Calculated properties

compound	case	method	remark	smallest bonded Rh–Rh distance [Å]	longest Rh-Rh bond distance [Å]	interatomic distance of the Rh-N bond (substrate to adsorbate) [Å]
bare Rh(111)	surface Rh atom (bonded to 9 Rh, and to N of the adsorbate; 0.3 Å above the adsorbate-free surface's top heavy atom; one of 2 alike) beside intact adsorbed Ta(NMe2)5, coverage 1.01 per nm²	r2SCAN+rVV10	at best metastable, as a reacted form is lower	2.66	2.85	2.17